ZrNiSb in P63mc, on the lattice of TiNiSb
functional: DFT (r2SCAN)
bulk resistivity at room temperature: 41.4 micro-ohm cm